* TiAu, (100) film, about 14 Å thick: PBEsol total magnetic moment per atom 0.33 μB/atom
* UTi2O6 [C2/m]: PBEsol+U+SOC total magnetic moment per atom 0.18 μB/atom
* Cu2BrCl3 [Pm]: r²SCAN+D3(BJ) (remark: doubtful) total magnetic moment per atom 0.33 μB/atom
* CrIr5 [Amm2], (110) surface plane, 5.7 Å film: PBEsol (remark: doubtful) total magnetic moment per atom 0.07 μB/atom
* Co2AlSi [Fm-3m], (110) surface plane, 7.9 Å film: HSE06 total magnetic moment per atom 0.41 μB/atom
* Mn2TiSe4 [Cm], (010) surface plane, 5.2 Å film: HISS (remark: doubtful: the cells may be in different spin or electronic states, so their differences needn't come from the stated change) total magnetic moment per atom 1.33 μB/atom
* Cs2MoOBr5 [I4mm], (100) surface plane, 7.5 Å film: r²SCAN+D3(BJ) total magnetic moment per atom 0.11 μB/atom
* FeBi2SnO6 [P21/c], (010) surface plane, 12.0 Å film: HSE12s total magnetic moment per atom 0.40 μB/atom
* MnO (manganese(II) oxide) [P42/mmc]: LDA+U total magnetic moment per atom 2.14 μB/atom
* MnCdAl4O8 [F-43m]: PBEsol+U+SOC total magnetic moment per atom 0.36 μB/atom
* Fe3Al4 [C2/m]: HSE06 total magnetic moment per atom 0.93 μB/atom
* Ir6NiGa5, slab model of the (001) surface, about 13 Å thick ({110} on the underlying cubic axes), with In for the outermost Ga: HSE06 total magnetic moment per atom 0.13 μB/atom
* NaNiO2 (sodium nickel oxide) [Pmmn], (100) surface plane, 5.6 Å film: HSE06 total magnetic moment per atom 0.50 μB/atom
* NaCl-type neptunium monoselenide, (001) surface plane, 11.4 Å film: PBEsol total magnetic moment per atom 2.18 μB/atom
* LaCrSe3 [Pnma], (010) surface plane, 7.9 Å film: r2SCAN total magnetic moment per atom 0.60 μB/atom
* Ru7Co [P-6m2], (11-20) surface plane, 4.0 Å film: LDA total magnetic moment per atom 0.20 μB/atom